* ZrSe2 in R-3m: r2SCAN+rVV10 shifted to the HSE06 gap long-wavelength refractive index 3.14, high-frequency dielectric constant 9.88, real part of the complex refractive index at 589 nm 4.21, Δn (long-wavelength limit) 0.595, double refraction for 589 nm light 1.123, direct absorption onset at α = 1 μm⁻¹ 1.82 eV
* BiDyTl2Se4 in P2/m: r2SCAN+rVV10 shifted to the HSE06 gap long-wavelength refractive index 3.30, high-frequency dielectric constant 10.9, real part of the complex refractive index at 589 nm 4.11, Δn (long-wavelength limit) 0.132, double refraction for 589 nm light 0.238, direct absorption onset at α = 1 μm⁻¹ 1.74 eV
* MgEuF4 in Cmcm: r2SCAN shifted to the HSE06 gap long-wavelength refractive index 1.50, high-frequency dielectric constant 2.26, real part of the complex refractive index at 589 nm 1.52, Δn (long-wavelength limit) 0.014, double refraction for 589 nm light 0.014, Abbe number 44
* GaSrBrCl2 in P21/m: r2SCAN+rVV10 shifted to the HSE06 gap long-wavelength refractive index 1.82, high-frequency dielectric constant 3.31, real part of the complex refractive index at 589 nm 1.87, Δn (long-wavelength limit) 0.026, double refraction for 589 nm light 0.031, Abbe number 23
* Sm(SO4)(OH) in P21/c: r2SCAN shifted to the HSE06 gap long-wavelength refractive index 1.73, high-frequency dielectric constant 2.99, real part of the complex refractive index at 589 nm 1.75, Δn (long-wavelength limit) 0.017, double refraction for 589 nm light 0.017, Abbe number 70
* FeYO3 in P63cm: r2SCAN+U shifted to the HSE06 gap long-wavelength refractive index 2.06, high-frequency dielectric constant 4.26, real part of the complex refractive index at 589 nm 2.14, Δn (long-wavelength limit) 0.071, double refraction for 589 nm light 0.086, Abbe number 15; vs observed: FeYO3 (Pnma): size of the birefringence = 0.034 (single crystal, n_a - n_b, light along c, wavelengths 1100-1800 nm; later compensator data somewhat smaller, polarization rotation spectrum)
* CdLi3Na3Cl8 in R-3m: r2SCAN shifted to the HSE06 gap long-wavelength refractive index 1.67, high-frequency dielectric constant 2.80, real part of the complex refractive index at 589 nm 1.69, Δn (long-wavelength limit) 0.007, double refraction for 589 nm light 0.008, Abbe number 46
* Ti2Ca2O5Se2 in C2/m: r2SCAN shifted to the HSE06 gap long-wavelength refractive index 2.26, high-frequency dielectric constant 5.11, real part of the complex refractive index at 589 nm 2.41, Δn (long-wavelength limit) 0.209, double refraction for 589 nm light 0.253, direct absorption onset at α = 1 μm⁻¹ 2.30 eV